Computed values

lanthanum chromium carbide (LaCrC$_{2}$) [No. 38], under an applied pressure of 4 GPa | PBEsol+DMFT | largest persistent d-electron local moment in the paramagnet 0.961 μB | largest instantaneous d-shell moment m$_{inst}$ 2.176 μB | quasiparticle mass renormalization 1.890
Cu$_{2}$HgGeSe$_{3}$Te [No. 8], +3.6% strain along [010], no Poisson relaxation | GGA-PBEsol | electronic DOS in a window of about ±0.2 eV centered on the Fermi energy 0.097 states/eV per atom | strain energy per atom 8.845 meV/atom | uniaxial stress (tension positive) 3.241 GPa